With RPBE//rev-vdW-DF2, we obtain for the loss of one O atom from adsorbed CCCHO to the Mo(111) surface, leaving CHCC* and O* (remark: not checked against measurements) a ΔE$_{rxn}$ (species adsorbed separately) of -0.79 eV.
Calculations on the reaction Hf(OtBu)4 → C16H35HfO4* + H* (by C-H scission; Hf(OtBu)4 = tetrakis(tert-butoxo)hafnium) at a full inhibitor layer of ethanol (bound by EtOH → C2H5O* + ½ H2; 4.7 per nm²) on clean (111) surface of copper (A = 1.48 nm² per cell) with r2SCAN+rVV10 (remark: not checked against measurements; the inhibitors move aside, over an unknown barrier) yield a reaction energy from the separated reactants to the adsorbed products of 0.28 eV.
With rev-vdW-DF2, we obtain for the dissociation of SiIN(C(CH$_{3}$)(NCH$_{3}$))(CH$_{3}$)* into Me-amd* and SiI* on Si-terminated NiSi$_{2}$(111) (Me-amd: N,N'-dimethylacetamidinate) (remark: not checked against measurements) a ΔE$_{rxn}$ (species adsorbed separately) of 0.01 eV.
Calculations on the reaction O-H* + HfCl4 → O-HfCl3* + HCl at a full inhibitor layer of acetic acid (bound by AcOH + OH* → C2H3O2* + H2O; 3.4 per nm²) on native oxide of tungsten, modeled as amorphous WO$_{3}$ with 4.1 OH per nm² (A = 1.46 nm² per cell) with HSE06-D3(BJ)//r2SCAN+rVV10 (remark: not checked against measurements; one patch of a glass that a learned potential made) yield a reaction energy from the separated reactants to the adsorbed products of -0.67 eV and a reaction energy including product desorption, relative to the separated reactants of -0.35 eV.
With r2SCAN+rVV10//rev-vdW-DF2, we obtain for the elementary step SiHCl$_{3}$* → SiHCl$_{2}$* + Cl* on the Si-terminated (011) surface of IrSi (axes b < a < c) (remark: not checked against measurements) a ΔE$_{rxn}$ (species adsorbed separately) of -2.07 eV.
Calculations on the reaction cyclo[C(CH3)N(CH3)SiHN(CH3)]* → SiHN(C(CH3)(NCH3))(CH3)* on Ir(111) with optB88-vdW//rev-vdW-DF2 (remark: not checked against measurements) yield a ΔE$_{rxn}$ (species adsorbed separately) of 0.06 eV.
Calculations on SiOH* → OH* + Si* on the (110) face of Mo$_{3}$Si terminated by Si with optB88-vdW//rev-vdW-DF2 (remark: not checked against measurements) yield a ΔE$_{rxn}$ (species adsorbed separately) of 0.05 eV.
With RPBE//rev-vdW-DF2, we obtain for the decomposition of adsorbed PF to F and P adatoms on the Si-terminated (10-11) face of hexagonal-phase MoSi$_{2}$ (remark: not checked against measurements) a ΔE$_{rxn}$ (species adsorbed separately) of -1.33 eV.
Calculations on OH* → H* + O* on N/Ti-terminated TiN(100) with rev-vdW-DF2 (remark: not checked against measurements) yield a ΔE$_{rxn}$ (species adsorbed separately) of 0.56 eV.
Calculations on the reaction C5H5* + H* → CpH (ligand's removal by adsorbed hydrogen; following CpH → C5H5* + H*) on clean tungsten (110) surface (A = 1.13 nm² per surface cell) with rev-vdW-DF2//r2SCAN+rVV10 (remark: not checked against measurements) yield an E$_{rxn}$ to fully separated products of 3.19 eV, a ΔE$_{r}$ to the adsorbed product state, prior to desorption of 0.75 eV and a desorption energy of the volatile product of 2.44 eV.
Calculations on the reaction TaI* + H* → Ta* + HI* on N-terminated ε-TaN(10-11) with rev-vdW-DF2 (remark: this method puts whole depositions too far uphill) yield a ΔE$_{rxn}$ (species adsorbed separately) of 2.77 eV.
Calculations on the reaction B2H6 → B2H5* + H* on buckled-dimer p(2×2) phase of the clean (100) face of silicon (A = 1.18 nm² per cell) with rev-vdW-DF2//r2SCAN+rVV10 (remark: not checked against measurements; other bonds change too) yield a reaction energy from the separated reactants to the adsorbed products of -1.55 eV.
With r2SCAN+rVV10//rev-vdW-DF2, we obtain for the reaction SiCl* + H* → HCl* + Si* on Co/Si-terminated CoSi(100) (remark: not checked against measurements; the slab's lower magnetic state isn't used) a ΔE$_{rxn}$ (species adsorbed separately) of 0.96 eV.
With HSE06-D3(BJ)//r2SCAN+rVV10, we obtain for the reaction O-H* + O-WF5* → (O)2WF4* + HF (later ligand exchange; following O-H* + WF6 → O-WF5* + HF; the grafted W is bonded to one O and one OH of the surface) on OH-terminated amorphous InGaZnO$_{4}$ (6.9 OH/nm²) (A = 1.16 nm² per surface cell) (remark: not checked against measurements; one patch of a glass that a learned potential made) an E$_{rxn}$ to fully separated products of 0.21 eV, a ΔE$_{r}$ to the adsorbed product state, prior to desorption of 0.04 eV and a desorption energy of the volatile product of 0.18 eV.
Calculations on the reaction CH3CH* → CH2CH* + H* on Ru(0001) with RPBE//rev-vdW-DF2 (remark: not checked against measurements) yield a ΔE$_{rxn}$ (species adsorbed separately) of -0.11 eV.
With HSE06-D3(BJ)//r2SCAN+rVV10, we obtain for the reaction Ru(CO)3(tmm·H)* + H2 → RuH(CO)3(tmm·H)* + H* (with that H on an atom that held the fragment) on OH-terminated a-SiO$_{2}$ (4.1 groups/nm²) following O–H* + Ru(tmm)(CO)$_{3}$(g) → O–Ru(CO)$_{3}$(tmm·H)* (A = 1.45 nm² per cell) (remark: not checked against measurements; a product has no bond to the surface, and might desorb; one patch of a glass that a learned potential made; other bonds change too; the slab has a lower form) a reaction energy from the separated reactants to the adsorbed products of -0.61 eV.